First-principles data

At the r2SCAN+U level, FeKO$_{3}$ (#227) shows a net moment of 0.60 μB per atom.
According to r2SCAN+rVV10, Bi$_{8}$Se$_{9}$ (#166) has a net moment of 0.00 μB per atom.
According to a study of an altermagnet's splitting in HSE06 (with r2SCAN's k-mesh correction), MnCuLiSe$_{2}$ (#82) (remark: from a coarse k-mesh) has a mean altermagnetic splitting in HSE06 of 0.104 eV.
According to r2SCAN+U, high-pressure lithium cobalt phosphate has a specific energy as a cathode for Li of 721 Wh/kg.
According to PBE+U, BaFe$_{2}$O$_{4}$ (barium monoferrite) (#40) has an energy of formation of -2.15 eV per atom.
According to r²SCAN, ordered Na$_{2}$Se$_{0.5}$S$_{0.5}$ (#123) has a density of 2.30 g/cm³, an energy above competing phases of 4 meV/atom and a cohesive energy of 2.90 eV/atom.
According to HSE, RbPbCl$_{3}$ (rubidium lead trichloride) (#62) has a theoretical band gap of 3.41 eV.
At the r²SCAN level, Be$_{5}$K$_{2}$H$_{12}$ (#1) (treated as non-magnetic) shows a density of 1.09 g/cm³ and a cohesive energy of 2.77 eV/atom.